Calculated properties

gaseous SiHBr2, name: dibromosilyl radical by binary-encounter-Bethe (BEB) theory on G0W0 levels//ωB97X-D3(BJ) (remark: this method missed its lab check) -> maximum total electron-impact ionization cross section 12.3 Å²
zinc-blende ZnS [F-43m], W on Zn's site by DD-RSH-CAM (remark: spin-orbit coupling matters here, and is left out; less sure for a partly filled d or f shell) -> trap level Et − Ev (2+/+) 1.85 eV, trap depth Ec − Et (2+/+) 2.25 eV, trap level Et − Ev (+/0) 2.81 eV, trap depth Ec − Et (+/0) 1.29 eV, trap level Et − Ev (0/−) 3.68 eV, trap depth Ec − Et (0/−) 0.42 eV
a bilayer of MoSiGeN4 (N-Si-N-Mo-N-Ge-N from the bottom) on MoSiGeN4 (N-Ge-N-Mo-N-Si-N from the bottom) sliding from AbBcBbA BaAcAaB to AbBcBbA CbBaBbC stacking, sites lettered from the bottom, anions in capitals by DFT (LDA) (remark: not checked against measurements; the LDA lacks long-range dispersion) -> interlayer binding energy (in AbBcBbA BaAcAaB stacking) 13.32 meV/Å²
IrAl [Pm-3m, no. 221], random distribution of interstitial nitrogen, concentration of 11.8 per 100 lattice sites, starting from the MLIP-selected site by DFT-PBEsol (remark: the interstitials may not be on their most stable site; many interstitials left their starting site) -> minimum N–N nearest-neighbor distance 2.52 Å, minimum N–Al nearest-neighbor distance 1.79 Å, minimum N–Ir nearest-neighbor distance 1.96 Å, minimum Al–Al nearest-neighbor distance 2.66 Å, minimum Al–Ir nearest-neighbor distance 2.36 Å, minimum Ir–Ir nearest-neighbor distance 2.70 Å